According to optB88-vdW, Sr4SbPBr2 (space group I-4m2) has a mean atomic volume of 34.2 A^3/atom.